Computed values

Calculations on Ca2AgIn [P4/mmm] with DFT-r2SCAN yield a states at the Fermi level of 0.60 per eV per atom.
With DFT-r2SCAN, we obtain for Ti3V2Ga6 [Pmmn] a states at the Fermi level of 0.61 per eV per atom.
With DFT-r2SCAN, we obtain for Co2MnSn [Fm-3m] a states at the Fermi level of 0.38 per eV per atom.
Calculations on SrPdCu2Ga4 [R-3m] with DFT-r2SCAN yield a states at the Fermi level of 0.32 per eV per atom.
Calculations on ScMg2Pt [Cmcm] with DFT-r2SCAN yield a states at the Fermi level of 0.50 per eV per atom.
With DFT-r2SCAN, we obtain for Sr2NiPt4Si3 [P-4m2] a states at the Fermi level of 0.51 per eV per atom.
With DFT-r2SCAN, we obtain for Nb2Cr4Zn3C3 [C2/c] a states at the Fermi level of 0.25 per eV per atom.
Calculations on Fe2RhPt4Cu [P4mm] with DFT-r2SCAN yield a states at the Fermi level of 0.57 per eV per atom.